Calculated properties

amorphous silicon-nitrogen-oxygen (40 at.% Si, 40 at.% N and 20 at.% O), C-on-O substitution
functional: HSE06
remark: this method failed its lab check in oxides; a learned potential made the glass
CTL standard deviation across sites, (+2/+1), relative to E_VBM: 0.83 eV
CTL standard deviation across sites, (+1/0), relative to E_VBM: 0.83 eV
CTL standard deviation across sites, (0/-1), relative to E_VBM: 0.49 eV
CTL standard deviation across sites, (-1/-2), relative to E_VBM: 0.55 eV
CTL standard deviation across sites, (+2/0), relative to E_VBM: 0.77 eV
CTL standard deviation across sites, (+1/-1), relative to E_VBM: 0.55 eV

amorphous Hf70Zr20Al10 oxide
functional: r2SCAN+rVV10
remark: a learned potential made the glass
dielectric constant (electronic part): 4.31
static dielectric constant κ: 19.1

amorphous hafnium silicon oxide (Si/(Hf+Si) = 0.05)
functional: r2SCAN+rVV10
remark: a learned potential made the glass
dielectric constant (electronic part): 4.26
static dielectric constant κ: 19.3

amorphous Hf-Lu-O-N (cation ratio Hf:Lu = 82:18, N/(N+O) = 0.5)
functional: r2SCAN+rVV10
remark: a learned potential made the glass; this method failed its lab check; its conductivities tend to be low
harmonic (Allen-Feldman) thermal conductivity at 100 K: 0.413 W/mK
harmonic (Allen-Feldman) thermal conductivity at 150 K: 0.549 W/mK
harmonic (Allen-Feldman) thermal conductivity at 200 K: 0.655 W/mK
harmonic (Allen-Feldman) thermal conductivity at 250 K: 0.733 W/mK
harmonic (Allen-Feldman) thermal conductivity at 400 K: 0.861 W/mK
harmonic (Allen-Feldman) thermal conductivity at 500 K: 0.900 W/mK

amorphous Ta₀.₅₈Si₀.₁₉Ti₀.₁₆Hf₀.₀₇Ox
functional: r2SCAN+rVV10
remark: a learned potential made the glass; this method failed its lab check; its conductivities tend to be low
harmonic (Allen-Feldman) thermal conductivity at 600 K: 0.833 W/mK

amorphous As20Ga15Ge9Te56
functional: r2SCAN+rVV10
remark: a learned potential made the glass
mass per unit volume: 5.29 g/cm3

amorphous InHfOx (In:Hf = 83:17)
functional: r2SCAN
remark: a learned potential made the glass
dielectric constant κ (static): 16.332

amorphous Sb–Se (59 at.% Sb and 41 at.% Se)
functional: r2SCAN+rVV10
remark: a learned potential made the glass
density (d): 5.546 g/cm3
elastic modulus (E): 22.497 GPa
CN_avg: 2.733
average nearest-neighbor bond length: 2.745 Å
formation energy relative to the pure elements: -0.064 eV atom⁻¹

amorphous In–Se (9 at.% In and 91 at.% Se)
functional: r2SCAN+rVV10
remark: a learned potential made the glass
isochoric specific heat capacity from harmonic phonons at 100 K: 0.224 J/g·K
isochoric specific heat capacity from harmonic phonons at 150 K: 0.260 J/g·K
isochoric specific heat capacity from harmonic phonons at 200 K: 0.277 J/g·K
isochoric specific heat capacity from harmonic phonons at 250 K: 0.285 J/g·K
isochoric specific heat capacity from harmonic phonons at room temperature: 0.291 J/g·K
isochoric specific heat capacity from harmonic phonons at 400 K: 0.296 J/g·K

amorphous Hf₀.₅₆Si₀.₂₉Sc₀.₁₅Ox
functional: r2SCAN+rVV10
remark: a learned potential made the glass
Born effective charge averaged over Hf atoms: 4.80 e
Born effective charge averaged over O atoms: -2.21 e
Born effective charge averaged over Sc atoms: 3.75 e
Born effective charge averaged over Si atoms: 3.49 e

amorphous In–Ge–Te (18 at.% In, 25 at.% Ge and 57 at.% Te)
functional: r2SCAN with HSE06's shift
remark: a learned potential made the glass; this method failed a lab check: Tauc gap, between like materials
theoretical band gap energy by the Tauc method: 0.580 eV

amorphous In67Ga33 oxide
functional: r2SCAN+rVV10
remark: a learned potential made the glass
dielectric constant (electronic part): 4.25
static dielectric constant κ: 15.5